Simulation summary

| formula | space group | theory | remark | formation enthalpy [eV atom⁻¹] |
|---|---|---|---|---|
| CdAs | Pbca | PET-MAD-S 1.6 (machine-learned potential) | - | -0.16 |
| TaCSi | P3212 | PBEsol | - | 0.33 |
| KBiTi2O6 | Pmm2 | MACE-MPA-0 (machine-learned potential) | - | -2.61 |
| CdMgAl4O8 | F-43m | PBE | - | -2.70 |
| PrNi3Ga2 | P-62m | PBE | - | -0.51 |
| CaAl2TiO6 | I-42m | SevenNet-l3i5 (machine-learned potential) | - | -2.84 |
| Cd5S2Se2Te | I4mm | PBEsol | - | -0.42 |
| In2GaAlP4 | Cm | PBE | - | -0.37 |
| Ta2NbTiSi4 | Pmm2 | PBEsol | - | -0.42 |
| TiPtSSe3 | P3m1 | MACE-MPA-0 (machine-learned potential) | doubtful: it includes the strain energy of another functional's geometry | -0.75 |
| WReSe4 | P-6m2 | rev-vdW-DF2 | - | -0.31 |
| ZrSnS4 | P2/m | PET-MAD-S 1.6+D3(BJ) (machine-learned potential) | - | -1.21 |
| Ga3Al2P2Sb3 | Imm2 | PBE+D3 | - | -0.27 |
| AuGaH4 | Cmmm | MACE-MPA-0 (machine-learned potential) | doubtful: it includes the strain energy of another functional's geometry | 0.22 |
| Cd2MgS2Se | Imm2 | rSCAN | doubtful: it includes the strain energy of another functional's geometry | -1.05 |
| Ag2GaAlO4 | Pc | PBE+D4 | - | -1.56 |
| ordered Zr0.5Ti0.5N | R-3m | PBE | - | -1.70 |
| Ba3ZrTi2O9 | P4mm | MACE-MPA-0+D3(BJ) (machine-learned potential) | - | -3.35 |
| Ta2Nb2MoC5 | Imm2 | PBE | - | -0.48 |
| ordered AlP0.5As0.5 | R-3m | revPBE+D3(BJ) | - | -0.32 |
| Dy6Gd4Si17 | Imm2 | PBE+U | - | -0.67 |
| FePdB2 | Amm2 | SevenNet-0 (machine-learned potential) | doubtful: it relaxed to a cell whose proportions differ from the given one's by over 8% | -0.14 |
| CrTaC2 | P4/mmm | PBE | - | -0.22 |
| TiSiN | I-4m2 | rSCAN | doubtful: it includes the strain energy of another functional's geometry | -0.63 |